Task: estimate the DFT (r2SCAN) result for the (10-10) facet of hexagonal Ag3LaZn2 (P6_3/mmc) (d_slab = 11.8 Å).
Answer: mean distance to the nearest neighbour 2.734 Å, distance between the film's outermost nuclei 10.43 Å and shortest distance between two atoms 2.590 Å

Task: estimate the DFT (r2SCAN) result for the (110) surface of Ni2AgSi (P4/mmm) (7.7 Å film).
Answer: mean distance to the nearest neighbour 2.389 Å, distance between the film's outermost nuclei 5.959 Å and shortest distance between two atoms 2.241 Å

Task: estimate the DFT (r2SCAN) result for the (11-20) facet of trigonal As4GaIn3 (P3m1) (d_slab = 10.5 Å).
Answer: mean distance to the nearest neighbour 2.555 Å, distance between the film's outermost nuclei 9.107 Å and shortest distance between two atoms 2.401 Å

Q: What does DFT-PBEsol give for a (110) film of Ta3Cr (about 9 Å thick, with Mn for the outermost Cr)?
A: The mean distance to the nearest neighbour is 2.577 Å, the height between the outermost atoms is 6.517 Å and the distance from a replaced site to the nearest atom of the rest of the film is 2.473 Å.

Q: What does DFT (r2SCAN) give for the (100) surface of IrPt4Pd3 (I4/mmm) (9.7 Å film)?
A: The mean distance to the nearest neighbour is 2.704 Å, the distance between the film's outermost nuclei is 7.892 Å and the shortest distance between two atoms is 2.661 Å.

Q: What does DFT (r2SCAN) give for the (11-20) facet of rhombohedral AlBa2Zn (R3m) (d_slab = 6.7 Å)?
A: The mean distance to the nearest neighbour is 2.969 Å, the distance between the film's outermost nuclei is 4.887 Å and the shortest distance between two atoms is 2.495 Å.

Task: estimate the DFT (r2SCAN) result for the (0 0 1) facet of tetragonal Cu4P2Y (P4_2/mnm) (d_slab = 7.5 Å).
Answer: mean distance to the nearest neighbour 2.365 Å, distance between the film's outermost nuclei 5.774 Å and shortest distance between two atoms 2.280 Å

Q: What does DFT-PBEsol give for a (100)-cut slab of NOSbTh2 (about 10 Å thick, with hafnium in place of the outermost thorium)?
A: The mean distance to the nearest neighbour is 2.360 Å, the height between the outermost atoms is 7.820 Å and the distance from a replaced site to the nearest atom of the rest of the film is 1.972 Å.